Computed values

## B19 MoRh, (001) surface, 4.8 Å film
GGA-PBEsol results
DOS within ~0.2 eV of EF: 1.241 states/eV per atom

## GaHf₄Pd (#124), Cd_{Pd} defect, 1 in 4
HSE results
ΔE_sub: 2.22 eV

## InAl4P2As3 (Cm)
LDA results
remark: doubtful
electron band mass: 0.34 m0

## Cd₃SSe₄Zn₂ (#8), Znᵢ⁰ defect, 30-atom cell
HSE results
calculated maximum bandgap in the neighbourhood of the Fermi energy: 0.889 eV
calculated HOMO-LUMO energy gap ΔEHL: 0.889 eV

## K2ThF6 (P-62m), O substituting for F (10-fold site), 16.7% O
TASK results
total magnetic moment per cell: 1 μB
highest spin magnetic moment among all atomic sites: 0.790 μB

## SnGe9Si2 (Cm), neutral Si-on-Ge antisite (site 8 of 9), 36-atom cell, from the pure elements
HSE results
remark: doubtful: it includes the strain energy of another functional's geometry
energy of formation: 0.05 eV

## RhSeI (P21/m), sheet, 1 layer
r2SCAN+D3(BJ) results
enthalpy of formation: -0.47 eV/atom

## Ag₆AlGaMg₈ (#139)
HSE results
volume per atom: 18.6 Å³/atom

## HK₂RbTe (#123), As_{Te} defect, 1 in 8
GGA-PBEsol results
calculated maximum bandgap in the neighbourhood of the Fermi energy: 1.846 eV
calculated HOMO-LUMO energy gap ΔEHL: 0.112 eV

## CuHfInSe₄ (#74), Cd_{Cu} defect, 1 in 4
PET-OMat-S+D3(BJ) (machine-learned potential) results
ΔE_sub: -0.38 eV

## Mg4Pt2InAl (P-6m2), (11-20) surface, 11.2 Å film
r²SCAN results
calculated E_gap: 0.00 eV

## CoAgCu (C2/m)
GGA-PBEsol results
lattice constant a: 8.594 Å
lattice parameter b: 2.659 Å
lattice parameter c: 7.361 Å

## InO₆SbSr₂ (#12), F_{O} defect (3-fold site), 1 in 18
SevenNet-0 (machine-learned potential) results
ΔE_sub: -0.57 eV

## La₂LiO₆Ta (#148), (112̄0) surface, 11.3 Å film
GGA-PBEsol results
remark: doubtful: the cells may differ in a second way, such as a distortion that only some of them made, so their differences needn't come from the stated change
mean nearest-neighbor separation: 2.011 Å
slab thickness between the outermost nuclei: 11.33 Å
minimum distance between any two atoms: 1.804 Å

## AsPd₂PtSr (#12), Y_{Sr} defect, 1 in 6
HSE results
ΔE_sub: -0.86 eV

## Hf2ZrCo3 (P4/mmm), (110) surface, 8.8 Å film
HSE12s results
calculated E_gap: 0.00 eV